Simulation summary

Task: estimate the r2SCAN result for RaHfO3 in Pm-3m.
Answer: enthalpy of formation -3.6 eV/atom

Task: estimate the the study of a defect (r2SCAN, against HSE06's band edges, with one trapped carrier's self-interaction removed) result for a Sr(Tm) center in BaTm₂O₄ in Cmcm.
Answer: energy of formation of the defect with the Fermi energy at the gap centre, in the growth limit that favours it 0.22 eV and E_form (lowest-energy defect site, midgap E_F, growth conditions favouring the defect) 0.22 eV